DFT results

Ni13Pd2Al4Si in P4/m, #83 was studied in r2SCAN meta-GGA, where its maximum local moment m_max equals 0.38 μ_B, its spontaneous magnetization equals 0.20 T, its absolute spin polarisation at the Fermi level equals 65 % and its energy gain of the FM state over the most stable alternative spin configuration equals 22 meV per magnetic atom.
Li8MgNi in P4mm, #99 was studied in r2SCAN meta-GGA (remark: the magnetic order is undecided), where its maximum local moment m_max equals 0.31 μ_B, its spontaneous magnetization equals 0.01 T, its absolute spin polarisation at the Fermi level equals 3 % and its energy gain of the FM state over the most stable alternative spin configuration equals 1 meV per magnetic atom.
Within r2SCAN meta-GGA, BaAgF6 in R-3m, #166 (remark: the magnetic order is undecided) is found to have a maximum local moment m_max of 0.46 μ_B, a spontaneous magnetization of 0.10 T, an absolute spin polarisation at the Fermi level of 100 % and an energy gain of the FM state over the most stable alternative spin configuration of 1 meV per magnetic atom.
Within r2SCAN meta-GGA, Co2Ni13 in P-1, #2 is found to have a maximum local moment m_max of 2.00 μ_B, a spontaneous magnetization of 0.97 T, an absolute spin polarisation at the Fermi level of 72 % and an energy gain of the FM state over the most stable alternative spin configuration of 51 meV per magnetic atom.
Within r2SCAN+rVV10, Ti2CBi in C2/m, #12 (remark: the magnetic order is undecided) is found to have a maximum local moment m_max of 0.19 μ_B, a spontaneous magnetization of 0.01 T, an absolute spin polarisation at the Fermi level of 0.00 % and an energy gain of the FM state over the most stable alternative spin configuration of -1 meV per magnetic atom.
FeTi4Sn3O16 in C2/m, #12 was studied in r2SCAN+U, where its maximum local moment m_max equals 3.38 μ_B and its energy gain of the FM state over the most stable alternative spin configuration equals -2 meV per magnetic atom.
LiFeO2 in P63mc was studied in HSE06 hybrid DFT, where its maximum local moment m_max equals 4.02 μ_B and its spontaneous magnetization equals 1.53 T. When LiFeO2 (tetragonal, I41/amd) is measured, the ordered moment is 4.5 μB (for Fe, 77 K).
ZrTcN3 in Cmcm, #63 was studied in r2SCAN meta-GGA, where its maximum local moment m_max equals 0.70 μ_B, its spontaneous magnetization equals 0.00 T, its absolute spin polarisation at the Fermi level equals 0.00 % and its energy gain of the FM state over the most stable alternative spin configuration equals -40 meV per magnetic atom.
MgV3O6 in P1, #1 was studied in r2SCAN+U+rVV10, where its maximum local moment m_max equals 1.46 μ_B, its spontaneous magnetization equals 0.00 T and its energy gain of the FM state over the most stable alternative spin configuration equals -14 meV per magnetic atom.
Within r2SCAN meta-GGA, Ti5MoN6 in P4/mmm, #123 is found to have a maximum local moment m_max of 0.43 μ_B, a spontaneous magnetization of 0.00 T, an absolute spin polarisation at the Fermi level of 0.00 % and an energy gain of the FM state over the most stable alternative spin configuration of -13 meV per magnetic atom.
Within r2SCAN meta-GGA, Ag6SnF12 in R-3, #148 (remark: the magnetic order is undecided) is found to have a maximum local moment m_max of 0.22 μ_B, a spontaneous magnetization of 0.08 T, an absolute spin polarisation at the Fermi level of 100 % and an energy gain of the FM state over the most stable alternative spin configuration of 4 meV per magnetic atom.
Al4Cr3Te10 in R3m, #160 was studied in r2SCAN+rVV10 (remark: the magnetic order is undecided), where its maximum local moment m_max equals 3.41 μ_B, its spontaneous magnetization equals 0.24 T, its absolute spin polarisation at the Fermi level equals 100 % and its energy gain of the FM state over the most stable alternative spin configuration equals 0.0 meV per magnetic atom.